{"formula": "clean Ta(110)", "case": "O atom (bonded to 3 Ta of the surface) of reacted NO (split into N (on Ta) and O (on Ta)), 0.81 nm⁻² coverage", "xc": "r2SCAN+rVV10", "remark": "other products may be lower", "minimum adsorbate–substrate bond length d(O–Ta) [angstrom]": 1.99, "maximum O–Ta bond distance to the substrate [angstrom]": 2.08, "height h above the top non-H atom of the adsorbate-free slab [angstrom]": 1.2}